## ordered Ta₀.₅Nb₀.₅Mo (space group P4/mmm)
rSCAN results
E_f: -0.17 eV atom⁻¹

## Pt3Sn2Pb (space group R32)
DFT-r2SCAN results
E_f: -0.51 eV atom⁻¹

## CaTeF₆ (space group Fm3̄m)
DFT-r2SCAN results
E_f: -2.91 eV atom⁻¹

## ordered Hf₀.₅Zr₀.₅B₂ (space group Immm)
MACE-MPA-0 (machine-learned potential) results
E_f: -1.01 eV atom⁻¹

## TeOCl₂ (space group Pca2₁)
DFT-PBEsol results
remark: doubtful: it includes the strain energy of another functional's geometry
E_f: -0.70 eV atom⁻¹

## Ge₅SSe₃Te (space group R3m)
DFT (LDA) results
remark: doubtful: it relaxed to a cell whose proportions differ from the given one's by over 8%
E_f: -0.26 eV atom⁻¹

## NaCa₄B₃N₆ (space group Im3̄m)
LAK results
E_f: -1.30 eV atom⁻¹

## Sc₂Ni₂Sn (space group Cmmm)
DFT-r2SCAN results
E_f: -0.61 eV atom⁻¹

## SiCl₂ (silicon(II) chloride) (space group Pnma)
rVV10 results
E_f: -1.11 eV atom⁻¹

## BaGaGeF (space group P4/nmm)
DFT-PBEsol results
E_f: -1.72 eV atom⁻¹

## Hf₄NbWAl₆ (space group C2/m)
DFT-PBEsol results
E_f: -0.28 eV atom⁻¹

## Fe₂NiTe₃ (space group R3̄c)
DFT-r2SCAN results
E_f: 0.18 eV atom⁻¹

## NbNi4 (space group I4/m)
DFT-PBEsol results
E_f: -0.23 eV atom⁻¹

## WPt2Cu (space group P4/mmm)
SevenNet-l3i5 (machine-learned potential) results
remark: doubtful: it relaxed to a cell whose proportions differ from the given one's by over 8%
E_f: -0.26 eV atom⁻¹

## Ca2Zn2O2SeTe (space group P3m1)
DFT-r2SCAN results
E_f: -1.88 eV atom⁻¹

## KSbF₆ (potassium hexafluoroantimonate(V)) (space group R3̄)
MS-B86bl results
E_f: -2.44 eV atom⁻¹

## AuGaS₂ (space group I4̄2d)
DFT-PBEsol results
E_f: -0.38 eV atom⁻¹

## As₄O₂Se₃S (space group P1)
r²SCAN+D4 results
remark: doubtful: it includes the strain energy of another functional's geometry
E_f: -0.49 eV atom⁻¹

## Au3NbSe4 (space group P-43m)
SCAN results
E_f: -0.40 eV atom⁻¹

## Ba₂CaMgC₄O₁₂ (space group Pm)
DFT-PBEsol results
E_f: -2.27 eV atom⁻¹

## ordered Cs₀.₅Na₀.₅S (space group Imm2)
DFT-HSE06 results
E_f: -0.87 eV atom⁻¹

## SrO2 (space group Immm)
DFT-HSE06 results
E_f: -1.92 eV atom⁻¹
observed: SrO2 (I4/mmm): formation enthalpy -641.42 kJ/mol, or -2.216 eV/atom (298 K)

## Al₄TiSnO₁₀ (space group Amm2)
DFT-r2SCAN results
E_f: -2.98 eV atom⁻¹

## BaVNiP₂ (space group I4̄m2)
vdW-DF-cx results
remark: doubtful: it includes the strain energy of another functional's geometry
E_f: -0.95 eV atom⁻¹

## In₃As₂N (space group Cmc2₁)
DFT-PBEsol results
E_f: -0.07 eV atom⁻¹

## Ru₂Ni₃Ag (space group P4/mmm)
DFT-r2SCAN results
E_f: 0.22 eV atom⁻¹

## MgCd3S2Te2 (space group Amm2)
PET-MAD-S 1.6 (machine-learned potential) results
E_f: -0.83 eV atom⁻¹

## Ti3MgC (space group Pm-3m)
DFT-r2SCAN results
E_f: -0.42 eV atom⁻¹

## Zn₃Se₂S (space group Cmc2₁)
SOGGA11 results
E_f: -0.60 eV atom⁻¹

## InSbSSe₂ (space group P3m1)
rVV10 results
E_f: -0.42 eV atom⁻¹

## Mo₂BC (molybdenum boron carbide) (space group Amm2)
r²SCAN+rVV10 results
E_f: 0.06 eV atom⁻¹

## ScAuTe₂ (space group R3̄m)
vdW-DF-cx results
E_f: -0.61 eV atom⁻¹